Calculated properties

Formula & Symmetry & Case & Theory & Magnetization M [Bohr magnetons per atom] \\
\hline
KCdCrBr₆ & P312, no. 149 & (0001) biaxial strain, ε = -1% & hybrid DFT (HSE06) & 0.33 \\
MnFeGe & Pmmn, no. 59 & at 8 GPa & rev-vdW-DF2+SOC & 1.58 \\